Simulation summary

Crystal	Symmetry	Case	Functional	Remark	Result	experimental value
cubic Cs2CoF6	Fm-3m	-	HSE06	doubtful: the run may have ended in a false, metastable or unconverged electronic or spin state	largest on-site spin moment 3.604 μB	-
rhombohedral MnMgC2O6	R-3	-	rMGGAC	-	largest on-site spin moment 4.629 μB	-
Sr2CrNbO6	C2/m	-	TASK	not the ground state	largest on-site spin moment 2.793 μB	-
hexagonal TiWS2Te2	P-6m2	uniaxial strain ε = -1% along [11-20]	LDA	-	largest on-site spin moment 0.131 μB	-
tetragonal MnZn3Te4	P-42m	(110) in-plane biaxial strain of +1.6%, no out-of-plane cell relaxation	vdW-DF2	-	largest on-site spin moment 4.143 μB	-
Li2CrOCl5	Cm	-	SCAN	-	largest on-site spin moment 1.141 μB	-
hexagonal MnNbAl	P6_3/mmc	lattice parameters set to TiNbAl values	PBEsol+SOC	-	largest on-site spin moment 2.920 μB; largest orbital moment magnitude on any atom 0.032 μB	-
K2NiF4-type Sr2MnO4	-	+1.2% (100) biaxial strain	HSE06	not the ground state	largest on-site spin moment 2.663 μB; strain energy Es 3.216 meV per atom; mean biaxial stress (tension positive) 3.295 GPa	unstrained Sr2MnO4 (K2NiF4 type, I4/mmm): ordered moment 2.42 μB (for Mn, along c, neutron diffraction)
rhombohedral GdGa3O6	R3	-	HSE06	-	largest on-site spin moment 6.911 μB	-
rhombohedral CrWCl6	R-3	-	HISS	not the ground state	largest on-site spin moment 2.759 μB	-
monoclinic Ba2V3O9	P2_1	uniaxially strained by +2.25% along [001], zero transverse strain	r2SCAN+D3(BJ)-ATM	-	largest on-site spin moment 0.770 μB; strain energy Es 2.689 meV per atom; uniaxial stress (+ tensile, − compressive) 2.565 GPa	-
K2MoF5	P4/mmm	-	HSE06	not the ground state; doubtful: two programs disagree under PBEsol	largest on-site spin moment 1.946 μB	-